Simulation summary

## beta-Ga₂O₃ (#12), silicon-iron pair (Si_Ga–Fe_Ga), charge +1, spin 5/2, on the Ga site with 4 O at a mean 1.84 Å and the Ga site with 6 O at a mean 2.00 Å, about Cs symmetry, nucleus: Ga with 4 O at 1.83 to 1.86 Å, 3.28 Å from the atom with the most spin, mean of 2 alike
r²SCAN on HSE06 geometries results
⁶⁹Ga quadrupole coupling constant: 13.1 MHz
local spin population from Voronoi analysis: 0.006 electrons

## wurtzite GaN (#186), tungsten interstitial (Wᵢ), charge +2, spin 1, about Cs symmetry, nucleus: Ga with 4 N at 1.89 to 2.05 Å and 1 Ga at 2.62 Å, 3.25 Å from the atom with the most spin, mean of 2 alike
DD-PBE0 on HSE06 geometries results
⁶⁹Ga quadrupole coupling constant: -28.6 MHz
local spin population from Voronoi analysis: 0.006 electrons